First-principles data

With DFT (r2SCAN), we obtain for Au6Ag5Mg in Cmmm an average volume of magnesium atoms by Bader partitioning of 5.7 Å^3, an average volume of silver atoms by Bader partitioning of 16.2 Å^3 and an average volume of gold atoms by Bader partitioning of 20.2 Å^3.

With DFT (r2SCAN), we obtain for SnPd4Ti in C2/m an average volume of titanium atoms by Bader partitioning of 9.7 Å^3, an average volume of palladium atoms by Bader partitioning of 17.1 Å^3 and an average volume of tin atoms by Bader partitioning of 16.8 Å^3.

With DFT (r2SCAN), we obtain for LaPdPt2 in P4/mmm an average volume of lanthanum atoms by Bader partitioning of 17.2 Å^3, an average volume of palladium atoms by Bader partitioning of 17.1 Å^3 and an average volume of platinum atoms by Bader partitioning of 20.1 Å^3.

With DFT (r2SCAN), we obtain for In3Ir2ZrHf2 in Amm2 an average volume of hafnium atoms by Bader partitioning of 14.1 Å^3, an average volume of zirconium atoms by Bader partitioning of 14.1 Å^3, an average volume of iridium atoms by Bader partitioning of 24.1 Å^3 and an average volume of indium atoms by Bader partitioning of 22.8 Å^3.